{"compound": "perovskite BaTiO3 with 1 La for Ba and 1 Sc for Ti in 8 formula units", "system": "one quasi-random cell, stress-free, space group R3m", "method": "r2SCAN+rVV10", "remark": "not checked against measurements", "mean bond distance around Ba [angstrom]": 2.841, "shortest Ba–ligand distance [angstrom]": 2.762, "effective coordination number of Ba": 11.9, "maximum displacement of barium atoms from their ideal sites [angstrom]": 0.09, "mean bond distance around La [angstrom]": 2.716, "shortest La–ligand distance [angstrom]": 2.567}